DFT results

When Lu2O2Te (space group Pnma, orthorhombic) is calculated with DFT-r2SCAN, the mass density is 9.12 g/cm3, the energy relative to competing phases is -72 meV atom⁻¹ and the atomisation energy per atom is 6.49 eV/atom.